r2SCAN-L predicts that hexagonal Al2Np (space group P6/mmm) (remark: doubtful: it includes the strain energy of another functional's geometry) has a heat of formation of -0.3 eV per atom. MACE-MPA-0 (machine-learned potential) predicts that Li2TaNbO4 (space group P-6m2) (1 + 1 superlattice) has a heat of formation of -2.4 eV per atom. PBEsol gives ScCoB2 (space group Amm2) a heat of formation of -0.3 eV per atom. PET-MAD-S 1.6 (machine-learned potential) gives TaNb2Ge2 (space group P4/mbm) a heat of formation of -0.5 eV per atom. r2SCAN+rVV10 gives tetragonal Co2RhIrMo4 (space group P4/mmm) (1/1 SL) a heat of formation of 0.0 eV per atom. PBEsol predicts that VZnAlGa (space group I-4m2) (3 + 3 superlattice) has a heat of formation of -0.2 eV per atom. PET-OMAD-S (machine-learned potential) predicts that monoclinic Ag2V (space group C2/m) has a heat of formation of 0.3 eV per atom. HSE06 predicts that cubic InCuAgSc (space group F-43m) has a heat of formation of -0.3 eV per atom.